Compound	System	Method	Remark	Result
reaction Ir(hfac)(CO)2(g) + 5/3 O3(g) → Ir(s) + 5/2 CF2O(g) + 2 CO2(g) + 5/2 CO(g) + HF(g)	hfac: hexafluoroacetylacetonate	RPBE//rev-vdW-DF2	this method missed its lab check, putting depositions too far uphill	reaction energy without zero-point or thermal corrections -11.54 eV; reaction Gibbs energy at 200 °C with all gaseous species at partial pressures of 1 bar -15.70 eV; reaction Gibbs energy at 300 °C with all gaseous species at partial pressures of 1 bar -16.51 eV; reaction Gibbs energy at 400 °C with all gaseous species at partial pressures of 1 bar -17.32 eV
aqueous oxidation of the Si-B bond of SiH2(OH)-BH3⁻ (a cluster model of boron-doped silicon) by H2SO5	3 additional explicit water molecules, 1 M preassociated etchant, stepwise oxidation	PBE0-D3(BJ)/SMD//B3LYP-D4	this method missed its lab check; in ωB97M-V/SMD it lies below a neighboring minimum, so is no barrier from that side	free energy of the H-transfer transition state TS3 relative to the isolated reactants at 25 °C -4.1 kJ mol⁻¹
m-HfO2(001), aminated, with bridging NH2 and bridging OH densities of 3.8 and 3.8 per nm² respectively	band of the O-H stretch of hydrogen-bonded OH bonded to three Hf (one mode per cell) at the reacting site after the step N-H* + HfCl4 → N-HfCl3* + HCl, slab model with a cell area of 1.1 nm²	DFT-PBEsol	the product may have lower forms	average length of the stretching bonds 0.993 angstrom
gaseous TaO2	name: tantalum dioxide	binary-encounter-Bethe (BEB) theory on G0W0 levels//ωB97X-D3(BJ)	not checked against measurements	maximum total electron ionization cross section σ_max 8.41 Å²; incident electron energy at maximum ionization cross section 80 eV